First-principles data

Calculations on MoO2Cl2 adsorbed on a full inhibitor layer of trimethoxy(phenyl)silane (bound by SiPh(OMe)3 + H* → SiC8H11O2* + CH4O; 2.1 per nm²), less one molecule per cell, on a-SiO₂ with a surface OH coverage of 4.1 per nm² (1.45 nm² cell) with optB88-vdW//r2SCAN+rVV10 (remark: not checked against measurements; one patch of a glass that a learned potential made; the reference layer relaxed to a lower form; the slab has a lower form) yield a molecular adsorption energy (negative if bound) of -1.07 eV.